| formula | system | method | remark | relative energy with respect to the wurtzite phase [meV per formula unit] |
|---|---|---|---|---|
| Li+Al co-substituted ZnO in the zinc blende structure (cation site fractions: Li 25%, Al 25%) | fully relaxed Zn24Li12Al12O48 supercell, one special quasi-random structure | DFT-r2SCAN | not checked against measurements | 11.0 |
| zinc blende ZnO doped with Ge on 4.17% of cation sites, charge-compensated by cation vacancies on 4.17% of cation sites | fully relaxed Zn44Ge2O48 supercell, one special quasi-random structure | DFT-PBEsol | not checked against measurements | 16.7 |
| AlN in the flat-layer P6_3/mmc-type hexagonal structure (planarity imposed), with Be on 12.5% and Hf on 12.5% of cation sites | fully relaxed Al36Be6Hf6N48 supercell, one special quasi-random structure | DFT-r2SCAN | not checked against measurements | 175.2 |
| Sr+Sn co-substituted GaN in the zinc blende structure (cation site fractions: Sr 4.17%, Sn 4.17%) | fully relaxed Ga44Sr2Sn2N48 supercell, one special quasi-random structure | DFT-r2SCAN | not checked against measurements | 31.8 |
| layered hexagonal (held flat) Zn0.67Mg0.33O with Be on 4.17% of the cation sites | stress-free, one quasi-random Zn30Mg16Be2O48 cell | r2SCAN+rVV10 | not checked against measurements | 58.4 |
| rocksalt-structured GaN with 4.17% of its cation sites taken by Mg and 2.08% by Ta | fully relaxed Ga45Mg2TaN48 supercell, one special quasi-random structure | DFT-r2SCAN | the same calculation in r2SCAN+rVV10 missed its lab check | 846.6 |
| rock salt Al0.75Sc0.25N with As on 8.33% of the anion sites | fully relaxed Al36Sc12N44As4 supercell, one special quasi-random structure | HSE06 on r2SCAN+rVV10 geometries | the same calculation in r2SCAN+rVV10 missed its lab check | 308.3 |
| rock salt ZnO with S on 8.33% of the anion sites | supercell of Zn48O44S4, σij = 0 for all components | r2SCAN+rVV10 | this method missed its lab check | 229.9 |
| rock salt Zn0.67Mg0.33O with Ca on 4.17% of the cation sites | stress-free, one quasi-random Zn30Mg16Ca2O48 cell | DFT (LDA) | the same calculation in r2SCAN+rVV10 missed its lab check | 30.1 |
| Zn+Ge co-substituted AlN in the zinc blende structure (cation site fractions: Zn 16.7%, Ge 16.7%) | fully relaxed Al32Zn8Ge8N48 supercell, one special quasi-random structure | DFT (LDA) | not checked against measurements | -3.6 |
| B3-type BeO with Zn at 33.3% cation-site occupancy | fully relaxed Be32Zn16O48 supercell, one special quasi-random structure | DFT-PBEsol | not checked against measurements | -2.3 |
| zinc blende Zn0.67Mg0.33O doped with Si on 4.17% of cation sites, charge-compensated by cation vacancies on 4.17% of cation sites | fully relaxed Zn28Mg16Si2O48 supercell, one special quasi-random structure | DFT-r2SCAN | not checked against measurements | 42.9 |